Calculated properties

Crystal & Case & Functional & Remark & Result \\
\hline
O_i defect in amorphous In-Ga-Zn oxide, cation ratio In:Ga:Zn = 1:3:2 & at a site where it rests at charge 0 as a peroxide ion, with O bonded to Ga at 1.87 Å, Zn at 2.07 Å, and O bonded to In at 2.19 Å, In at 2.25 Å, Fermi level at the conduction band minimum, against ½O2 & r2SCAN & a learned potential made the glass; not checked against measurements, and a related check on crystals missed; one site in one model & defect formation energy E^f[X^q] for q = 0 0.90 eV; defect formation energy E^f[X^q] for q = -2 -1.42 eV \\
V_O in a-In-Ga-Zn-O (In:Ga:Zn = 1:3:6) & mean over 3 sites with 4 Zn around the O site, Fermi level at the conduction band minimum, against ½O2 & HSE06 & a learned potential made the glass; not checked against measurements & defect formation energy E^f[X^q] for q = +2 4.66 eV \\
Al(Me-amd)I adsorbed on Al/Ir-terminated IrAl(110) & Me-amd: N,N'-dimethylacetamidinate & rev-vdW-DF2 & this method missed its lab check; some starts fell apart, so it may be short-lived & energy of formation from Al(s), CH4(g), NH3(g), HI(g) and H2(g) -0.23 eV \\
cyclo[CH2CH2CH2CHCHCH]* on Ir(111) & - & r2SCAN+rVV10//rev-vdW-DF2 & the same calculation in rev-vdW-DF2 missed its lab check & formation energy relative to CH4(g) and H2(g) 4.12 eV \\
CH2C(O)CHCCHCH on the (111) surface of rhodium & - & rev-vdW-DF2 & this method missed its lab check & formation energy E_f with respect to gaseous CH4, H2O and H2 5.51 eV \\
adsorbed CH3CH2CH2 on Al/Rh-terminated RhAl(110) & - & r2SCAN+rVV10//rev-vdW-DF2 & the same calculation in rev-vdW-DF2 missed its lab check & formation energy relative to CH4(g) and H2(g) 1.89 eV \\
an O vacancy near the interface of HfO2/SiO2 on Si(110) & 3.5 Å into the amorphous HfO2 from interface 2, the first interface of SiO2 with HfO2, at a site bonded to 3 Hf, Fermi level at the VBM of Si, against O2 molecules & HSE06 & one site in one model; the defect moves or rebonds away from this site; a lower structure may be missing; not checked against measurements & E^f (q = +2) 3.08 eV \\
chain-C6 adsorbed on Ru/Si-terminated CsCl-type RuSi(110) & chain-C6: a chain of bare carbon atoms & rev-vdW-DF2 & this method missed its lab check & formation energy relative to CH4(g) and H2(g) 11.76 eV \\
CHC adsorbed on the Si-precovered (15.4 nm⁻²), Co/Si-terminated (100) surface of CoSi & lateral cell area: 1.17 nm² & RPBE//rev-vdW-DF2 & the same calculation in rev-vdW-DF2 missed its lab check on clean surfaces; the surface itself rearranges & formation energy relative to CH4(g) and H2(g) 3.37 eV; weakening of adsorption relative to the clean surface (positive if weaker) -0.40 eV \\
adsorbed CH2CCHCHCHCHCC on the Si-terminated (011) facet of PtSi (axes chosen so that b < a < c) & - & r2SCAN+rVV10//rev-vdW-DF2 & the same calculation in rev-vdW-DF2 missed its lab check & formation energy relative to CH4(g) and H2(g) 10.60 eV \\
O_i defect in amorphous In-Ga-Zn oxide, cation ratio In:Ga:Zn = 2:1:3 & at a site where it rests at charge 0 as a peroxide ion, with O bonded to Zn at 1.90 Å, Zn at 2.05 Å, and O bonded to Zn at 2.08 Å, Zn at 2.12 Å, In at 2.14 Å, Fermi level at the conduction band minimum, against ½O2 & HSE06 & a learned potential made the glass; not checked against measurements, and a related check on crystals missed; a single hole may be bound too weakly; one site in one model & defect formation energy E^f[X^q] for q = -1 0.04 eV \\
AlH3I on the (111) surface of copper & - & r2SCAN+rVV10//rev-vdW-DF2 & the same calculation in rev-vdW-DF2 missed its lab check; a bond is so stretched that an adsorbate may be little more than its pieces; some starts fell apart, so it may be short-lived & formation energy relative to Al(s), HI(g) and H2(g) -2.56 eV \\
adsorbed CNH on Al/Co-terminated CoAl(110) & - & RPBE//rev-vdW-DF2 & the same calculation in rev-vdW-DF2 missed its lab check & formation energy E_f with respect to gaseous CH4, NH3 and H2 2.01 eV \\
F_i defect in amorphous In-Ga-Zn oxide, cation ratio In:Ga:Zn = 2:1:2 & fluoride site in the -1 state, F bound to 2 In (2.13, 2.32 Å), EF at the CB edge, ref. ½F2 & HSE06 (relaxed in HSE06) & a learned potential made the glass; not checked against measurements; one site in one model & defect formation energy E^f[X^q] for q = -1 -3.00 eV \\
a-Hf0.5Zr0.5O2/a-SiO2 interface with a nearby oxygen vacancy & 2.7 Å from interface 1 in a-Hf0.5Zr0.5O2, coordinated by 2 Hf and 1 Zr, EF at the a-Hf0.5Zr0.5O2 VBM, chemical potential referenced to O2 molecules & HISS & one site in one model; not checked against measurements & E^f (q = 0) 6.88 eV \\
F_O defect in a-Ga-Zn-O (Ga/Zn = 2/1) & O position with first-shell Ga at 1.85, 2.03 Å and Zn at 2.12, 2.15 Å in the undefected host, EF at the CB minimum, (1/2)F2 and (1/2)O2 as energy references & DD-PBE0 & a learned potential made the glass; not checked against measurements; one site in one model; includes a lasting rearrangement of the glass & defect formation energy E^f[X^q] for q = -1 0.05 eV \\
an interstitial N2 molecule in amorphous Ga2O3 & at a site beside a void where it rests at charge 0 as an N2 molecule, with N bonded to no metal, and N bonded to no metal, Fermi level at the conduction band minimum, against N2 gas & HISS & a learned potential made the glass; not checked against measurements; without dispersion; one site in one model & defect formation energy E^f[X^q] for q = 0 1.57 eV \\
molecular O2 interstitial defect in low-density a-InGaZnO4 (4.75 g/cc) & EF = E_CBM, with respect to O2(g), site bordering a void, geometry at charge 0: spin-triplet O2, both O atoms without metal bonds & HSE06 (relaxed in HSE06) & a learned potential made the glass; not checked against measurements, and a related check on crystals missed; without dispersion; one site in one model & defect formation energy E^f[X^q] for q = 0 -0.03 eV; defect formation energy E^f[X^q] for q = -1 -0.95 eV; defect formation energy E^f[X^q] for q = -2 -1.13 eV \\
a-Al2O3/a-In3GaZn2O8 interface with a nearby oxygen vacancy & mixed Al/Zn coordination (2 Al, 2 Zn), 0.4 Å inside a-Al2O3 from interface 2, EF at the top of the a-In3GaZn2O8 valence band, μ set by molecular O2 & r2SCAN & one site in one model; a lower structure may be missing; not checked against measurements & E^f (q = +2) 0.90 eV \\
adsorbed Hf(NH2)Cl4 on Hf/N-terminated HfN(100) & - & optB88-vdW//rev-vdW-DF2 & the same calculation in rev-vdW-DF2 missed its lab check; the program warned about an electronic state & formation energy w.r.t. Hf(s) + HCl(g) + NH3(g) + H2(g) -11.81 eV \\
CH3CH(CH3)C(CH3)CH3 on the (0001) surface of ruthenium & - & optB88-vdW//rev-vdW-DF2 & the same calculation in rev-vdW-DF2 missed its lab check; some starts fell apart, so it may be short-lived & formation energy relative to CH4(g) and H2(g) 3.17 eV \\
F_O defect in a-In-Zn-O (In/Zn = 5/1) & on O site, pre-defect bond distances to Zn/In/In = 1.93/2.10/2.14 Å, EC − EF = 0, w.r.t. ½F2 and ½O2 & DD-PBE0 & a learned potential made the glass; not checked against measurements; one site in one model & defect formation energy E^f[X^q] for q = +1 -1.84 eV \\
CHCHCHCHCH on the (110) surface of molybdenum & - & r2SCAN+rVV10//rev-vdW-DF2 & the same calculation in rev-vdW-DF2 missed its lab check & formation energy relative to CH4(g) and H2(g) 3.42 eV \\
CNH2 adsorbed at the Si-terminated (011) face of MnP-structured RhSi, with axes b < a < c & - & r2SCAN+rVV10//rev-vdW-DF2 & the same calculation in rev-vdW-DF2 missed its lab check & formation energy E_f with respect to gaseous CH4, NH3 and H2 2.17 eV \\
substitutional fluorine impurity (F_O) in amorphous In-Ga-Zn-O of composition In:Ga:Zn = 3:1:1 & average of 3 sites where the defect anion has 1 In and 1 Zn neighbors, Fermi level at the CBM, relative to ½F2 and ½O2 & HSE06 & a learned potential made the glass; not checked against measurements; the sites that gave a value needn't be typical; some sites trap no further electrons; some of its traps are shallow in r2SCAN, and may ionise in a larger cell & defect formation energy E^f[X^q] for q = -1 0.45 eV \\
MoCp adsorbed on Mo/Si-terminated tetragonal MoSi2(110) & - & RPBE//rev-vdW-DF2 & the same calculation in rev-vdW-DF2 missed its lab check & formation energy relative to Mo(s), CH4(g) and H2(g) 6.19 eV \\
interstitial H near the interface of amorphous HfO2 on amorphous In2O3 & 1.7 Å into the amorphous In2O3 from interface 2, bonded to 1 O at charge +1, bonded to 2 In at charge -1, Fermi level at the VBM of amorphous In2O3, against H2 molecules & HSE06 & one site in one model; not checked against measurements & E^f (q = +1) -3.76 eV; E^f (q = -1) 3.86 eV \\
interstitial O in amorphous In-Zn-O with an In/Zn atomic ratio of 1/2 & at a site where it rests at charge 0 as a peroxide ion, with O bonded to In at 2.18 Å, In at 2.23 Å, In at 2.32 Å, and O bonded to Zn at 2.02 Å, Zn at 2.05 Å, Zn at 2.27 Å, Fermi level at the conduction band minimum, against ½O2 & DD-PBE0 & a learned potential made the glass; not checked against measurements, and a related check on crystals missed; one site in one model; includes a lasting rearrangement of the glass & defect formation energy E^f[X^q] for q = 0 0.72 eV \\
CH3N(CH2)CH3 on Ni-terminated δ-Ni2Si(100), indexed with b < a < c & - & RPBE//rev-vdW-DF2 & the same calculation in rev-vdW-DF2 missed its lab check & formation energy E_f with respect to gaseous CH4, NH3 and H2 3.37 eV \\
CHCHC adsorbed on (10-11)-oriented ε-TaN terminated by nitrogen atoms & - & optB88-vdW//rev-vdW-DF2 & the same calculation in rev-vdW-DF2 missed its lab check & formation energy relative to CH4(g) and H2(g) 2.76 eV \\
Mo/N-terminated β-Mo2N(001) with adsorbed MoI & - & r2SCAN+rVV10//rev-vdW-DF2 & the same calculation in rev-vdW-DF2 missed its lab check & formation energy relative to Mo(s), HI(g) and H2(g) -0.63 eV \\
molecule of O2 occupying an interstice in an amorphous oxide of In and Ga in the atomic ratio 2:1 & at a site beside a void where it rests at charge 0 as a triplet O2 molecule, with O bonded to Ga at 2.33 Å, and O bonded to In at 2.41 Å, Fermi level at the conduction band minimum, against O2 gas & HISS & a learned potential made the glass; not checked against measurements, and a related check on crystals missed; without dispersion; one site in one model & defect formation energy E^f[X^q] for q = 0 1.78 eV; defect formation energy E^f[X^q] for q = -1 -0.02 eV \\